First-principles data

We ran HISS on the (110) surface of CdHgTe2 (I-42d) (13.8 Å film) and found that its computed smallest direct gap is 1.650 eV.